{"compound": "Cd5Hg3S7Se", "space_group": "R3m, rhombohedral", "system": "+3% uniaxial strain along [0001]", "method": "Stillinger-Weber (force field)", "atomic volume [A^3/atom]": 25.7}
{"compound": "MgScV3O8", "space_group": "Cc, monoclinic", "method": "PBE+U", "net spin moment [μB/atom]": 0.31}
{"compound": "ordered Hf0.5Zr0.5O2", "space_group": "Pc, monoclinic", "method": "MACE-MPA-0 (machine-learned potential)", "atomic volume [A^3/atom]": 11.5}
{"compound": "TaMoN2", "space_group": "P-3m1, trigonal", "method": "MACE-MPA-0 (machine-learned potential)", "ΔE_f [eV per atom]": -0.66}